When TiCo2PdSi4 (space group Pm) is calculated with OFR2, the average DOS within approximately ±0.2 eV of the Fermi level is 0.462 states/eV per atom.
When ordered Ga0.6Al0.4P0.8Sb0.2 (space group Imm2) (+1.5% (001) biaxial strain) is calculated with GW (G₀W₀@r2SCAN), the computed minimum direct band gap is 1.626 eV.
When CTe2 (space group P42/mnm) is calculated with HSE06+D3, the mass per unit volume is 3.666 g cm⁻³, the average distance from each atom to its closest neighbor is 1.896 angstrom, the cell length a is 7.079 angstrom, the unit-cell edge length c is 4.830 angstrom and the Te-site bond distance averaged over the first neighbor shell is 1.896 angstrom.
We ran r²SCAN on 2H-CuO2Y (space group P63/mmc) (+1.2% (10-10) biaxial strain) and found that its average volume per atom is 15.6 Å³ per atom.
We ran r²SCAN on chalcopyrite MgP2Si (under uniaxial strain of -3% in the [110] direction) and found that its hole eff. mass (directional harmonic avg.) is 0.392 m₀, its elastic strain energy is 5.415 meV per atom and its stress along the uniaxial loading direction (positive for tension) is -2.796 GPa.
When Ti2MoGe6 (space group C222) (+0.5% biaxial strain in the (001) plane) is calculated with HSE06, the average volume per atom is 15.4 Å³ per atom.
We ran PET-MAD-S 1.6 (machine-learned potential) on PbCd4Se5 (space group I4/mmm) and found that its formation energy per atom is -0.64 eV per atom.
We ran HSE06+D3(BJ) on HfTaTeSSe2 (space group C2/m) and found that its computed band gap is 0.00 eV.
We ran r²SCAN on BrCl2Li2Rb (space group Immm) (under uniaxial strain of +1.6% in the [010] direction, other dimensions fixed) (remark: doubtful) and found that its hole eff. mass (directional harmonic avg.) is 1.583 m₀.
When ordered TaMn2Ge0.5Si0.5 (space group P4/mmm) (same cell size and shape as V2Mn4GeSi) is calculated with PBEsol, the incompressibility is 385 GPa.
When Ag3LaSb2 (space group P-3m1) (strained +3.38% in shear between [1-100] and [11-20]) is calculated with vdW-DF2, the elastic strain energy is 2.613 meV per atom and the τ_shear is 0.898 GPa.
We ran LDA on AsNO (space group I212121) (same cell size and shape as PNO) and found that its hole eff. mass (directional harmonic avg.) is 1.509 m₀, its G_VRH is 19.13 GPa, its modulus of elasticity (Hill average) is 52.54 GPa, its Poisson's ratio from the Hill-averaged bulk and shear moduli is 0.373 and its vL (polycrystal) is 4.433 km s⁻¹.